Within PET-OMat-S (machine-learned potential), Ca₂Co₃PdGe₂P₂ in C2, No. 5 is found to have a K0 of 93 GPa. ZrRuCoIn in F-43m, No. 216 was studied in r2SCAN-L, where its mean density of states in a window of roughly ±0.2 eV centred on EF equals 0.182 states/eV per atom and its avg. Fermi velocity vF equals 3.031 10⁵ m/s. Within HSE, Cs₂K₂ZnBi₂ in R-3m, No. 166 is found to have a formation enthalpy of -0.43 eV/atom. C₄H₄N₈O₂ in P2₁/c, No. 14 (P = 3 GPa) was studied in HSE06+D3(BJ), where its computed direct gap Eg,dir equals 3.489 eV. Within HSE, CaIn₂As in P4/mmm, No. 123 is found to have a mean density of states in a window of roughly ±0.2 eV centred on EF of 0.339 states/eV per atom and an avg. Fermi velocity vF of 9.000 10⁵ m/s. ordered PbHf₀.₅Ti₀.₅O₃ in P4/mmm, No. 123 (P4/mmm ordering, 67% unlike pairs) was studied in vdW-DF3-opt2 (remark: doubtful: it includes the strain energy of another functional's geometry), where its ΔE relative to the Fm-3m configuration equals 10.48 meV per atom. Within r²SCAN, Cr₄BC in I422, No. 97 is found to have a formation enthalpy of 0.01 eV/atom. Within HSE06+D3, Ti2Br5F in Amm2 is found to have a theoretical density of 3.715 g/cm^3, an average distance from each atom to its closest neighbor of 2.345 Å, a lattice parameter a of 5.727 Å, a lattice parameter b of 12.03 Å, a c-axis lattice parameter of 6.670 Å and a ⟨dNN⟩ (F site, 2-fold coordination) of 2.023 Å. CuSF in C2/m was studied in HSE06+D3(BJ) (remark: doubtful: it includes the strain energy of another functional's geometry), where its formation enthalpy equals -0.68 eV/atom. Within GGA-PBEsol, VPt₂Al₄ in R-3m, No. 166 (+3% uniaxial deformation along [1-100], cell otherwise fixed) (remark: not the ground state) is found to have an average distance from each atom to its closest neighbor of 2.558 Å, a minimum first-shell distance around Pt of 2.537 Å and a longest center-to-vertex distance in the Pt coordination polyhedron of 3.029 Å. Within r²SCAN, Zr₄PtIn₂Ga in I4/mmm, No. 139 is found to have a mean atomic volume of 20.2 Å^3/atom. Pd₄NiAgIn₆ in I4/mmm, No. 139 was studied in r2SCAN+rVV10, where its mean atomic volume equals 17.2 Å^3/atom. Within GGA-PBEsol, Mg₄Rh₂IrAu in R-3m, No. 166 is found to have a mean atomic volume of 15.1 Å^3/atom. TaCo₄Si₅ in P4/mmm, No. 123 (at the lattice parameters of TaCo₄Al₅) was studied in HSE, where its net spin moment equals 0.39 μB/atom. Ba₅Pt₂Sn in I4/mcm, No. 140 was studied in r²SCAN, where its K0 equals 29 GPa. Within HSE06@PBE, CsCdCO₃H in P-6m2, No. 187 is found to have a computed energy band gap of 2.27 eV.